Calculated properties

Within DFT-r2SCAN, hexagonal Ba₅In₂Al₃Sn in P6̄m2, hexagonal is found to have a permittivity at 633 nm (ε1) of 2.2 and a permittivity at 633 nm (ε2) of 18.
tetragonal ScTiN₂ in P4/mmm, tetragonal was studied in DFT-r2SCAN, where its permittivity at 633 nm (ε1) equals 1.2 and its permittivity at 633 nm (ε2) equals 2.8.